Simulation summary

| Formula | System | Theory | Remark | Result |
|---|---|---|---|---|
| polar orthorhombic (Pca21) Hf0.5Zr0.5O2 with Sc on 6.25% of the cation sites and compensating vacancies on 1.56% of the O sites | (001) film at -3% biaxial strain, one quasi-random Hf15Zr15Sc2O63 cell | r2SCAN+rVV10 | not checked against measurements | mean static k value at fixed strain 21.0; κ along the surface normal of the film (static, fixed strain) 24.0; ⟨ε∞⟩ 4.87; static dielectric constant along the long a axis at fixed strain 18.1; static dielectric tensor component ε22 at constant strain 21.1; static dielectric constant parallel to the polarization axis c at constant strain 24.0 |
| polar orthorhombic (Pca21) HfO2 with Er on 6.25% of the cation sites and compensating vacancies on 1.56% of the O sites | (111) thin film under -2% biaxial strain, one quasirandom Hf30Er2O63 supercell | r2SCAN+rVV10 | not checked against measurements | mean static k value at fixed strain 20.0; κ along the surface normal of the film (static, fixed strain) 21.0; ⟨ε∞⟩ 4.69; static dielectric constant along the long a axis at fixed strain 17.7; static dielectric tensor component ε22 at constant strain 21.0; static dielectric constant parallel to the polarization axis c at constant strain 21.3 |
| polar orthorhombic (Pca21) ZrO2 with Al on 6.25% of the cation sites and compensating vacancies on 1.56% of the O sites | (001) film at -2% biaxial strain, one quasi-random Zr30Al2O63 cell | r2SCAN+rVV10 | not checked against measurements | mean static k value at fixed strain 26.5; κ along the surface normal of the film (static, fixed strain) 34.0; ⟨ε∞⟩ 4.96; static dielectric constant along the long a axis at fixed strain 20.4; static dielectric tensor component ε22 at constant strain 25.0; static dielectric constant parallel to the polarization axis c at constant strain 34.0 |
| superlattice of alternating rutile TiO2 and SnO2 layers in the (001) orientation | 2 then 2 cation planes per repeat, cell relaxed to zero stress and then held fixed, P-421m symmetry, axes referred to ideal rutile with a ≤ b, one domain, 0 K | LDA | the same calculation in r2SCAN+rVV10 missed its lab check; undoped rutile TiO2 comes out much too soft | orientationally averaged static dielectric constant 55.4; static dielectric constant perpendicular to the layers 24.8; zero-frequency relative permittivity along a 70.8; total (electronic + ionic) dielectric constant along b 70.8; static k value in the c direction 24.8 |
| polar orthorhombic (Pca21) HfO2 with Dy on 6.25% of the cation sites and compensating vacancies on 1.56% of the O sites | fully relaxed, single Hf30Dy2O63 SQS | PBEsol | - | mean static k value at fixed strain 22.4; static dielectric constant along the long a axis at fixed strain 19.9; static dielectric tensor component ε22 at constant strain 24.2; static dielectric constant parallel to the polarization axis c at constant strain 23.1 |
| Hf0.5Zr0.5O2:Si (6.25 cat%) in the monoclinic P21/c phase | epitaxially strained to the (111) plane of the polar phase at +2% biaxial strain, in its own lowest-energy orientation, single Hf15Zr15Si2O64 SQS | r2SCAN | not checked against measurements | mean static k value at fixed strain 19.7; static permittivity normal to the film at fixed strain, with its long axis at about 55° to the film's normal, its twofold axis at about 55° to the film's normal and the normal within its obtuse angle 20.1; ⟨ε∞⟩ 4.73; lowest principal static dielectric constant at constant strain 16.1; intermediate principal static dielectric constant (strain-clamped) 20.9; largest principal static relative permittivity ε^S 22.0 |
| ZrO2:Ge (18.8 cat%) in the monoclinic P21/c phase | fully relaxed, single Zr26Ge6O64 SQS | r2SCAN+rVV10 | the monoclinic phase is strongly distorted | mean static k value at fixed strain 20.1; lowest principal static dielectric constant at constant strain 16.2; intermediate principal static dielectric constant (strain-clamped) 20.0; largest principal static relative permittivity ε^S 24.2 |
| polar orthorhombic (Pca21) Hf0.5Zr0.5O2 with Gd on 12.5% of the cation sites and compensating vacancies on 3.12% of the O sites | (001) thin film under -2% biaxial strain, one quasirandom Hf14Zr14Gd4O62 supercell | r2SCAN+rVV10 | not checked against measurements | mean static k value at fixed strain 22.8; κ along the surface normal of the film (static, fixed strain) 26.3; ⟨ε∞⟩ 4.78; static dielectric constant along the long a axis at fixed strain 19.7; static dielectric tensor component ε22 at constant strain 22.3; static dielectric constant parallel to the polarization axis c at constant strain 26.3 |
| tetragonal P42/nmc phase of HfO2 with Y (6.25% of cation sites) and Gd (6.25% of cation sites), charge-balanced by vacancies on 3.12% of the O sublattice | fully relaxed, single Hf28Y2Gd2O62 SQS | HSE06 | the same calculation in r2SCAN+rVV10 missed its lab check; the tetragonal cell is distorted, and is tetragonal only on average | mean static k value at fixed strain 33.3; lowest principal static dielectric constant at constant strain 28.3; intermediate principal static dielectric constant (strain-clamped) 30.9; largest principal static relative permittivity ε^S 40.8 |
| tetragonal (P42/nmc) Hf0.5Zr0.5O2 with Ca on 6.25% of the cation sites and compensating vacancies on 3.12% of the O sites | clamped to the polar phase's (111) plane at -2% biaxial strain, in its own lowest orientation, one quasi-random Hf15Zr15Ca2O62 cell | r2SCAN | the same calculation in r2SCAN+rVV10 missed its lab check; the tetragonal cell is distorted, and is tetragonal only on average | mean static k value at fixed strain 24.4; out-of-plane static permittivity at fixed strain, fourfold axis about 55° from the film normal 27.3; lowest principal static dielectric constant at constant strain 22.0; intermediate principal static dielectric constant (strain-clamped) 23.6; largest principal static relative permittivity ε^S 27.5 |
| P42/nmc tetragonal Hf0.5Zr0.5O2, Ba on 6.25% of cation sites, compensating O vacancies on 3.12% of O sites | epitaxially strained to the (001) plane of the polar phase at -2% biaxial strain, in its own lowest-energy orientation, single Hf15Zr15Ba2O62 SQS | PBEsol | the same calculation in r2SCAN+rVV10 missed its lab check; the tetragonal cell is distorted, and is tetragonal only on average | mean static k value at fixed strain 27.9; zero-frequency relative permittivity along the film normal at constant strain, with the tetrad axis parallel to the normal 24.9; lowest principal static dielectric constant at constant strain 24.1; intermediate principal static dielectric constant (strain-clamped) 28.7; largest principal static relative permittivity ε^S 31.1 |
| HfO2 with the tetragonal P42/nmc structure | εxx = εyy = +2% referred to the polar phase's (011) plane, this phase's own lowest-energy orientation | r2SCAN | the same calculation in r2SCAN+rVV10 missed its lab check; the tetragonal cell is distorted, and is tetragonal only on average | mean static k value at fixed strain 28.8; strain-clamped static relative permittivity normal to the film, fourfold axis perpendicular to the film normal 38.0; lowest principal static dielectric constant at constant strain 17.6; intermediate principal static dielectric constant (strain-clamped) 30.7; largest principal static relative permittivity ε^S 38.0 |
| Mo-doped polar orthorhombic (Pca2_1) HfO2 with Mo on 12.5% of the cation sites and compensating vacancies on 6.25% of the cation sites | fully relaxed, single Hf26Mo4O64 SQS | HSE06 | - | mean static k value at fixed strain 24.8; static dielectric constant along the long a axis at fixed strain 20.6; static dielectric tensor component ε22 at constant strain 27.1; static dielectric constant parallel to the polarization axis c at constant strain 26.5 |
| monoclinic (P21/c) HfO2 with Zr on 75% of the cation sites | stress-free, one quasi-random Zr24Hf8O64 cell | HSE06 | - | mean static k value at fixed strain 18.6; lowest principal static dielectric constant at constant strain 15.7; intermediate principal static dielectric constant (strain-clamped) 19.2; largest principal static relative permittivity ε^S 21.0 |
| Sn-alloyed BaTiO3 perovskite with 6 Sn on the Ti sublattice per 8 formula units | single SQS realization, relaxed to zero stress then held at constant strain, P4mm symmetry, a ≤ b ≤ c in the pseudocubic frame, monodomain state at 0 K | PBEsol | the same calculation in r2SCAN+rVV10 missed its lab check | orientationally averaged static dielectric constant 27.1; zero-frequency relative permittivity along a 29.4; total (electronic + ionic) dielectric constant along b 29.4; static k value in the c direction 22.4 |
| polar orthorhombic (Pca21) ZrO2 with uncompensated vacancies on 3.12% of the O sites | stress-free, Zr32O62 cell | LDA | not checked against measurements | mean static k value at fixed strain 24.5; ⟨ε∞⟩ 6.09; static dielectric constant along the long a axis at fixed strain 21.8; static dielectric tensor component ε22 at constant strain 26.5; static dielectric constant parallel to the polarization axis c at constant strain 25.3 |
| RP Ba2TiO4 | (001) film at 0% biaxial strain, space group Fmm2, the ideal Ruddlesden-Popper cell's axes a ≤ b, single domain at 0 K and fixed strain | r2SCAN+rVV10 with PBEsol's Born charges and ε∞ | this method missed its lab check; functionals disagree on whether it's polar; the cell is polar, so this may be a frozen ferroelectric's response | orientationally averaged static dielectric constant 77.2; static relative permittivity along the film normal 19.7; zero-frequency relative permittivity along a 106; total (electronic + ionic) dielectric constant along b 106; static k value in the c direction 19.7 |
| Ti-doped polar orthorhombic HfO2 (Pca2₁) with Ti on 6.25% of cation sites | (001) thin film under +2% biaxial strain, one quasirandom Hf30Ti2O64 supercell | r2SCAN | not checked against measurements | mean static k value at fixed strain 26.9; κ along the surface normal of the film (static, fixed strain) 27.9; ⟨ε∞⟩ 4.79; static dielectric constant along the long a axis at fixed strain 21.2; static dielectric tensor component ε22 at constant strain 31.6; static dielectric constant parallel to the polarization axis c at constant strain 27.9 |
| Hf0.5Zr0.5O2:(Gd,Ta) in the polar Pca2₁ phase, on 12.5% and 12.5% of cation sites respectively | fully relaxed, single Hf12Zr12Gd4Ta4O64 SQS | HSE06 | - | mean static k value at fixed strain 25.3; static dielectric constant along the long a axis at fixed strain 21.0; static dielectric tensor component ε22 at constant strain 27.6; static dielectric constant parallel to the polarization axis c at constant strain 27.2 |
| polar orthorhombic (Pca21) Hf0.5Zr0.5O2 with Sc on 12.5% of the cation sites and compensating vacancies on 3.12% of the O sites | (111) thin film under 0% biaxial strain, one quasirandom Hf14Zr14Sc4O62 supercell | LDA | not checked against measurements; the polar phase is strongly distorted | mean static k value at fixed strain 28.4; κ along the surface normal of the film (static, fixed strain) 26.8; ⟨ε∞⟩ 5.24; static dielectric constant along the long a axis at fixed strain 21.6; static dielectric tensor component ε22 at constant strain 27.3; static dielectric constant parallel to the polarization axis c at constant strain 36.3 |
| rutile cell of 8 TiO2 formula units with 1 Ti replaced with Ba and 1 O atom removed | single-domain Cm phase, lowest-energy configuration sampled, clamped at its stress-free lattice, 0 K, parent rutile axes ordered a ≤ b | r2SCAN+rVV10 with PBEsol's Born charges and ε∞ | this method missed its lab check; the rutile cell is partly reconstructed; undoped rutile TiO2 comes out much too soft | orientationally averaged static dielectric constant 25.8; zero-frequency relative permittivity along a 24.4; total (electronic + ionic) dielectric constant along b 24.4; static k value in the c direction 28.5 |
| Ta,N-codoped polar orthorhombic HfO2 (Pca2₁) with Ta on 12.5% of cation sites and N on 6.25% of anion sites | fully relaxed, single Hf28Ta4O60N4 SQS | LDA | - | mean static k value at fixed strain 22.7; static dielectric constant along the long a axis at fixed strain 20.6; static dielectric tensor component ε22 at constant strain 24.5; static dielectric constant parallel to the polarization axis c at constant strain 22.9 |
| (Ga, Ta)-codoped t-HfO2 (P42/nmc) with dopants on 12.5% and 12.5% of cation sites, respectively | fully relaxed, single Hf24Ga4Ta4O64 SQS | r2SCAN+rVV10 | this method missed its lab check; the tetragonal cell is distorted, and is tetragonal only on average; the cell is held, and may deform if free; functionals disagree widely | mean static k value at fixed strain 80.5; lowest principal static dielectric constant at constant strain 17.6; intermediate principal static dielectric constant (strain-clamped) 51.0; largest principal static relative permittivity ε^S 173.0 |
| Mg-substituted m-phase ZrO2 (P21/c) with a Mg cation fraction of 6.25% and a compensating O-vacancy fraction of 3.12% | epitaxially strained to the (001) plane of the polar phase at 0% biaxial strain, in its own lowest-energy orientation, single Zr30Mg2O62 SQS | r2SCAN+rVV10 | not checked against measurements | mean static k value at fixed strain 18.7; ε⊥ at constant strain (long axis ∥ film normal, twofold axis in the film plane) 16.2; ⟨ε∞⟩ 4.74; lowest principal static dielectric constant at constant strain 16.1; intermediate principal static dielectric constant (strain-clamped) 20.0; largest principal static relative permittivity ε^S 20.2 |